amorphous Ga-Zn oxide (Ga:Zn = 1:5), O atom (bonded to 2 Ga and 1 Zn; 3.69 Å from the defect) at an O vacancy holding two H (charge +2; as one H on metal and a hydroxyl; the missing O was bonded to 4 Zn; nearest metals Zn at 2.1 Å, Zn at 2.2 Å, Zn at 2.3 Å, Zn at 2.8 Å and Zn at 3.7 Å) by HSE06 on r²SCAN geometries (remark: such values missed their lab check; a learned potential made the glass) => quadrupole coupling C_Q of ¹⁷O 5.32 MHz
amorphous In-Ga-Zn oxide (In:Ga:Zn = 1:3:2), Ga atom (bonded to 5 O; 3.14 Å from the defect) at interstitial H (charge +1; as a hydroxyl; nearest metals Zn at 2.4 Å, In at 2.5 Å, In at 2.8 Å, Ga at 2.9 Å and Zn at 2.9 Å) by r2SCAN (remark: not checked against measurements; a learned potential made the glass; without the cell's charged background, about 0.2 eV higher per unit of positive charge; with the core hole its sign may differ) => initial-state Ga 1s binding-energy shift (relative to its element's mean in the defect-free film) -0.19 eV, initial-state Ga 1s binding-energy shift (relative to the same atom without the defect) 0.01 eV
surface-hydroxylated (0001) α-Al<sub>2</sub>O<sub>3</sub> (areal density of bridging OH = 15.3 nm⁻²), C atom (in C6H17HfN2O; bonded to 3 H and N; one of 2 alike) of the adsorbed product of the step O-Hf(NEtMe)3* + H2O → O-Hf(NEtMe)2(OH)* + HNEtMe (earlier: Hf(NEtMe)4 binds at O-H and loses NEtMe as HNEtMe), 0.73 nm⁻² coverage by HSE06 ΔSCF on r²SCAN+rVV10 geometries (remark: not checked against measurements; the product may have lower forms) => core-level C 1s binding-energy shift (relative to C bonded to 3 H and N in gaseous Hf(NEtMe)4) -1.27 eV
amorphous indium gallium zinc oxide with an atomic ratio of In:Ga:Zn = 1:1:2, In atom (with a share of the trapped electrons; neighbours O at 2.13, 2.13 and 2.26 Å; nearest metal Zn at 2.71 Å; 2.75 Å from the defect) at interstitial H (charge -1; as a hydroxyl; nearest metals In at 2.5 Å, In at 2.6 Å, In at 2.8 Å, Zn at 2.8 Å and Ga at 3.0 Å) by LAK on r²SCAN geometries (remark: such values missed their lab check, which had only other elements; a learned potential made the glass; metals trap two of the electrons, and in HSE06 such forms are almost never as stable as charge +1; includes a lasting rearrangement of the glass) => quadrupole coupling C_Q of ¹¹⁵In -420 MHz, field-gradient asymmetry η 0.53